compound	space group	system	method	mean transverse strain [%]
Sn4PtSe10	P-3m1	+3% uniaxial strain along [11-20]	r2SCAN+rVV10	-1.108
HfZr2NbN4	R3m	+1.5% uniaxial strain along [0001]	PBEsol	-0.467
ordered PbHf0.5Zr0.5O3	R3m	uniaxially strained by -0.5% along [11-20]	PBEsol	0.158
YLu2F9	P-3m1	uniaxially strained by +2% along [11-20]	PBEsol	-0.406